Simulation summary

(011̄2) face of α-AlF₃ after addition of one AlF₃ formula unit, added Al atom (originally bonded to 5 F) carrying 2 OH (the surface has 2 F fewer), 1.92 nm^2 surface supercell
functional: r2SCAN+rVV10
Bader charge of the Al atom: 2.62 e
total Bader charge of the ligands: -1.67 e
outward displacement of the Al atom: -0.01 Å
length of the Al atom's shortest bond to the surface: 1.87 Å
number of the Al atom's remaining bonds to the surface: 2